amorphous SiO₂ film surface with an areal OH density of 4.1/nm², reaction O-H* + MoOCl4 → O-MoOCl3* + HCl, simulation cell cross-section 1.45 nm² by optB88-vdW//r2SCAN+rVV10 (remark: r2SCAN+rVV10 missed its lab check on barriers; one patch of a glass that a learned potential made; the slab has a lower form) => activation barrier (from the adsorbed state) 0.53 eV, transition-state energy (relative to the separated reactants) -0.42 eV